{"compound": "amorphous InGaZnO4 of low density (5.53 g/cm³)", "system": "O atom (bonded to 1 In, 1 Ga and 2 Zn; to 1 In, 1 Ga and 1 Zn without the defect; 2.87 Å from the defect) at an O vacancy holding one H (charge -1; as H on metal; the missing O was bonded to 2 In, 1 Ga and 1 Zn; nearest metals Zn at 1.6 Å, In at 2.0 Å, In at 2.7 Å, Ga at 3.3 Å and Zn at 3.4 Å)", "method": "DFT (r2SCAN)", "remark": "such values missed their lab check; a learned potential made the glass; metals trap two of the electrons, and in HSE06 such forms are almost never as stable as charge +1; includes a lasting rearrangement of the glass", "quadrupole coupling C_Q of ¹⁷O [MHz]": -3.38, "field-gradient asymmetry η": 0.66}